When an ultrathin sheet of WMoS2Se2 (Cm) (2-layer stack) is calculated with PBE+D3(BJ) (remark: doubtful), the ionization potential is 5.1 eV.

We ran PET-OMAD-S (machine-learned potential) on a neutral La monovacancy (site 7 of 7) in La7RuPdTe2 (Cm) (33-atom simulation cell, with respect to the elemental phases) and found that its E_f is 1.5 eV.

When SiGe3C2O2S2 (P1) is calculated with MACE-MPA-0 (machine-learned potential), the bulk modulus B is 44 GPa.

We ran PET-MAD-S 1.6 (machine-learned potential) on WAlBi (I4mm) and found that its ΔEf is 0.5 eV atom⁻¹.

When the (110) surface of Ni2ZnGa (P4/mmm) (4.0 Å film) is calculated with GGA-PBE, the density of states within about 0.2 eV of the Fermi energy is 0.682 states/eV per atom.

We ran PBE+D3(BJ) on a neutral Se vacancy (site 2 of 4) in MoSSe (P3m1) (36-atom cell) and found that its mean radial shift ⟨Δr⟩ of the defect's first neighbours (negative if inward) is -0.028 Å and its displacement d_max of the most displaced host atom is 0.038 Å.

We ran HSE on a neutral S monovacancy in 2H-molybdenum disulfide (P63/mmc) (24-atom simulation cell) and found that its theoretical largest gap near EF is 0.651 eV and its theoretical HOMO-LUMO gap is 0.651 eV.

We ran GGA-PBEsol on a neutral O interstitial defect in YSc2AlN4 (R3m) (32-atom simulation cell) and found that its theoretical HOMO-LUMO gap is 0.077 eV.

When PtPd2NiGe4 (Pm) is calculated with GGA-PBEsol, the Ge–neighbour distance averaged over the 6 closest atoms is 2.533 Å.

We ran GGA-PBE on As substituting for Si in orthorhombic PtSi (Pnma) (1 in 16) and found that its substitutional energy is 1.1 eV.

When the SrMgO2 (001) surface (Pnma) (16.3 Å slab) is calculated with PBE+D3(BJ), the ionization potential is 5.5 eV.

When As on the Sb site in famatinite Cu3SbS4 (substituted fraction x = 1/4) is calculated with BLYP, the density of states within about 0.4 eV of the Fermi energy is 0.284 states/eV per atom.

We ran GGA-PBE on NaLiH4O2Cl2 (Cmcm) and found that its ρ is 1.730 g/cc, its ⟨dNN⟩ is 1.477 Å, its a-axis length is 7.965 Å, its lattice constant b is 8.059 Å, its length of lattice vector c is 8.188 Å and its Li–neighbour distance averaged over the 2 closest atoms is 2.013 Å.

When InGaAlAs3 (Imm2) is calculated with HSE06@PBE, the theoretical largest gap near EF is 1.348 eV and the theoretical HOMO-LUMO gap is 1.348 eV.

We ran GGA-PBE on the ordered Zr0.5Ti0.5Ge (11-20) surface (P-6m2) (7.9 Å slab) and found that its density of states within about 0.2 eV of the Fermi energy is 0.658 states/eV per atom.

When an ultrathin sheet of 2H-niobium disulfide (P63/mmc) (4-layer stack) is calculated with PBE+D2, the density of states within about 0.2 eV of the Fermi energy is 0.854 states/eV per atom.

We ran LAK on an ultrathin sheet of InGa2Se3 (remark: doubtful) and found that its E_vac − E_CBM is 3.5 eV.

When Ta on the Nb site in fergusonite yttrium niobate (substituted fraction x = 1/4) is calculated with HSE06@PBE, the theoretical largest gap near EF is 5.662 eV and the theoretical HOMO-LUMO gap is 5.662 eV. When undoped YNbO4 (C2/c) is measured, the band gap is 4.1 eV.

When the (010) surface of β-PtI2 (P21/c) (12.8 Å film) is calculated with HSE06@PBE, the theoretical direct gap Eg,dir is 1.099 eV.

We ran r2SCAN+D3(BJ) on the In2GaAlSb4 (010) surface (Cm) (4.5 Å slab) (remark: doubtful: it includes the strain energy of another functional's geometry) and found that its specific surface energy is 0.5 J/m².

When TaC (P63mc) is calculated with GGA-PBE (remark: doubtful: the average over energy may be far from the value at the Fermi level itself, and can even change the other way), the density of states within about 0.2 eV of the Fermi energy is 0.365 states/eV per atom.

When P on the S site in PdPtSTe (R3m) (substituted fraction x = 1/7) is calculated with PET-MAD-S 1.6 (machine-learned potential) (remark: doubtful: it includes the strain energy of another functional's geometry), the substitutional energy is -0.2 eV.

When a neutral Sn-on-Ge antisite in La4InSnGe4 (P4/m) (30-atom simulation cell, with respect to the elemental phases) is calculated with optB88-vdW (remark: doubtful: it includes the strain energy of another functional's geometry), the E_f is 0.5 eV.

When ordered Sn0.75Si0.25C (P-43m) is calculated with GGA-PBEsol, the volume per atom is 14 Å3/atom.